| Formula | Symmetry | Functional | E_form [eV per atom] |
|---|---|---|---|
| Ta₂KTe₄ | C2/m | r2SCAN+rVV10 | -0.6 |